Calculated properties

orthorhombic CVW (Pmn2_1, no. 31), uniaxial [100] strain of -1.6%; r2SCAN; density of states within about 0.2 eV of the Fermi level 0.511 states/eV per atom
cubic CoLa2MnO6; revPBE; density of states within about 0.2 eV of the Fermi level 0.477 states/eV per atom; spin polarisation near the Fermi level -83.83 %; largest spin moment on one atom 2.822 μB
Pt6InBi (P4/mmm); LDA; density of states within about 0.2 eV of the Fermi level 0.431 states/eV per atom
trigonal MoN2W (P3m1, no. 156), +1.5% biaxial (11-20) strain at constant perpendicular cell length; PBE; density of states within about 0.2 eV of the Fermi level 0.717 states/eV per atom; energy relative to the unstrained cell 11.27 meV/atom; mean in-plane stress, positive in tension 9.868 GPa
tetragonal Co3Fe2Ni3 (P-4m2, no. 115), -2.4% biaxial strain parallel to (001); PBEsol; density of states within about 0.2 eV of the Fermi level 0.799 states/eV per atom; spin polarisation near the Fermi level -59.83 %; largest spin moment on one atom 2.679 μB; energy relative to the unstrained cell 12.52 meV/atom; mean in-plane stress, positive in tension -7.589 GPa
PtSTe3Ti, two-dimensional structure, under an in-plane biaxial strain of -0.75%; PBEsol; density of states within about 0.2 eV of the Fermi level 0.277 states/eV per atom; energy relative to the unstrained cell 1.114 meV/atom; mean in-plane stress, positive in tension -0.544 N/m
orthorhombic BTi (Pnma, no. 62); AM05; density of states within about 0.2 eV of the Fermi level 0.497 states/eV per atom
rhombohedral BiFe2O6Ru (R3, no. 146); AM05; density of states within about 0.2 eV of the Fermi level 0.531 states/eV per atom; spin polarisation near the Fermi level -82.39 %; largest spin moment on one atom 3.592 μB
orthorhombic Cu3Se2 (Cmm2, no. 35); vdW-DF-C09; density of states within about 0.2 eV of the Fermi level 0.839 states/eV per atom
hexagonal GaNaSeTe (P-6m2, no. 187); PBE+D3(BJ); density of states within about 0.2 eV of the Fermi level 0.991 states/eV per atom
HfNbSe4 (P2/m), at 3 GPa; r2SCAN+D3(BJ); density of states within about 0.2 eV of the Fermi level 0.388 states/eV per atom
Ge2Ga2Te5 (P-3m1), +3% biaxial strain in the (0001) plane, other dimensions held; rev-vdW-DF2; density of states within about 0.2 eV of the Fermi level 0.389 states/eV per atom; mean in-plane stress, positive in tension 2.624 GPa